{"formula": "AlBN2", "sg": "P-4m2, no. 115", "case": "at 10 GPa", "xc": "r2SCAN", "cell volume per atom [Å³/atom]": 7.8}
{"formula": "TiCrSi3C5", "sg": "P3m1, no. 156", "xc": "SevenNet-0 (machine-learned potential)", "E_form [eV/atom]": -0.13}
{"formula": "CaSiO2S", "sg": "P4mm", "xc": "LDA", "remark": "doubtful: it includes the strain energy of another functional's geometry", "E_form [eV/atom]": -2.52}
{"formula": "Al3P2As", "sg": "I-4m2, no. 119", "xc": "PBEsol", "elastic stiffness constant C13 [GPa]": 62.24, "elastic stiffness constant C33 [GPa]": 120.3, "elastic stiffness constant C44 [GPa]": 56.56, "ν (Hill average)": 0.274, "theoretical Vickers hardness (Hv, empirical model) [GPa]": 6.576, "polycrystalline longitudinal sound velocity [km s⁻¹]": 7.024}
{"formula": "magnesium monosulfide", "sg": "P6_3/mmc, no. 194", "case": "on the lattice of MgSe", "xc": "HSE06+BSE", "refractive index at λ = 589 nm from the Bethe–Salpeter equation": 2.623, "experiment": "unstrained MgS (Fm-3m): refractive index = 2.271 (at 589 nm, 298 K)"}
{"formula": "Ti3VW2Rh3Ga3", "sg": "Imm2, no. 44", "xc": "MACE-MPA-0 (machine-learned potential)", "remark": "not the ground state", "bulk elastic modulus [GPa]": 215}
{"formula": "CaZnAsH", "sg": "R-3m, no. 166", "xc": "PET-MAD-S 1.6 (machine-learned potential)", "remark": "without LO-TO splitting", "highest phonon wavenumber at q = 0 (without LO–TO splitting) [cm⁻¹]": 1243}
{"formula": "zinc telluride", "sg": "P6_422, no. 181", "case": "-2.4% biaxial strain in the (11-20) plane", "xc": "HSE06", "frequency of the lowest Γ-point optical mode (negative values denote imaginary frequencies) [cm⁻¹]": 49.08}
{"formula": "Rb2AuI", "sg": "R3m, no. 160", "xc": "HSE06", "theoretical Eg^dir [eV]": 3.523}
{"formula": "InAl3P2As2", "sg": "Cm, no. 8", "xc": "HSE06", "E_form [eV/atom]": -0.59}
{"formula": "PbZn3SSe3", "sg": "Pmm2, no. 25", "xc": "PBEsol", "cell volume per atom [Å³/atom]": 24.7}
{"formula": "Ti2Co", "sg": "I4/mmm", "xc": "PBEsol", "remark": "without LO-TO splitting", "highest phonon wavenumber at q = 0 (without LO–TO splitting) [cm⁻¹]": 334}